* calcium carbide CaC2 (space group Cmcm, #63), (001) surface plane, 11.9 Å thin film: DFT-PBEsol (remark: doubtful: it includes the strain energy of another functional's geometry) surface energy per unit area 1.31 J m-2
* 2H-WSSe, Cl at the S position (ClS), 1 of 8 replaced: DFT-PBE (remark: doubtful) total spin moment per cell 0.000 μB, largest atomic spin magnetic moment 0.000 μB
* SnSiGe2 (space group Cm, #8): DFT-PBE B_0 57 GPa
* tungsten phosphide WP (space group P-6m2, #187), neutral P vacancy (VP), cell size N_atoms = 36: DFT-PBE density of states within about 0.4 eV of the Fermi energy 0.482 states/eV per atom
* (010) GeSiO4 surface (space group P2_1/c, #14), 4.4 Å thin film: HSE06@PBE ionization potential (IP) 10.04 eV
* Co2PBr (space group P-6m2): DFT-PBEsol (remark: without LO-TO splitting) highest phonon wavenumber at q = 0 (without LO–TO splitting) 427 cm^-1
* Ba3SrAl2Nb2O12 (space group I4mm, #107): rSCAN (remark: doubtful: it includes the strain energy of another functional's geometry) energy of mixing ΔE_mix (reference states: Sr2AlNbO6 and Ba2AlNbO6, both in space group P4/mmm) 2.614 meV atom⁻¹
* hafnium titanium oxide HfTiO4 (space group C2, #5), (100) surface plane, 4.8 Å thin film: DFT-PBEsol average nearest-neighbor distance 1.862 angstrom, slab thickness d between the centres of the outermost atoms 4.072 angstrom, shortest nearest-neighbor distance 1.781 angstrom
* WMo3S2Se6 (space group Cm), Bi substituting for Mo (site 1 of 3), 1 in 6: DFT-HSE06 (remark: doubtful: the step to a band edge, which was taken from another method's bands, may not hold here) theoretical ε(lowest unoccupied) − ε(highest occupied) 0.000 eV
* SnGe4Te5 (space group R3m, #160), I at the Te position (ITe) (site 4 of 5), 20% I-doped: rev-vdW-DF2 a 4.164 angstrom, c-axis length 57.47 angstrom, ⟨d⟩ from the doped site to its 6 NNs 3.317 angstrom, change in average atomic volume 0.917 %
* wurtzite SiGe (space group P63mc): DFT-PBE atomic volume 22.1 Å^3/atom
* rubidium silver indium bromide RbAgIn2Br8 (space group P-1, #2): PBEsol+D3(BJ) atomic volume 28.9 Å^3/atom
* GaAl3PSbAs2 (space group Pm, #6): DFT-PBEsol directional harmonic mean hole mass ⟨1/m_h*⟩⁻¹ 0.247 m₀, shear modulus (VRH average) 36.68 GPa, Hill Young's modulus E_H 93.36 GPa, highest Γ-point phonon frequency of the simulation cell 417.4 cm^-1, energy of mixing ΔE_mix (reference states: GaAl3PAs3 and GaAl3PSb3, both in space group Pm) 23.45 meV atom⁻¹, Poisson's ratio (Voigt–Reuss–Hill average) 0.273
* Al2NP (space group R-3m, #166), neutral Al on the P site (AlP), cell size N_atoms = 28: DFT-PBEsol density of states within about 0.4 eV of the Fermi energy 0.157 states/eV per atom
* Zn5SSe2Te2 (space group R3m, #160): DFT-PBEsol atomic volume 23.9 Å^3/atom
* (100) MgSiO3 surface (space group C2/m, #12), 20.8 Å thin film: DFT-PBE ionization potential (IP) 6.55 eV